tetragonal ordered ZnTe$_{0.2}$Se$_{0.8}$ (space group No. 119), $\mathrm{Te_{Zn}}$, 4e (0, 0, 0.19), under optimal growth conditions for forming this defect by r2SCAN with HSE06 band edges (remark: further charges may be stable) -> formation energy with Fermi level at valence band top (charge +2) 1.12 eV, formation energy with Fermi level at valence band top (charge +1) 1.47 eV, formation energy with Fermi level at valence band top (charge 0) 2.16 eV, formation energy with Fermi level at valence band top (charge -1) 3.97 eV, formation energy with Fermi level at valence band top (charge -2) 5.77 eV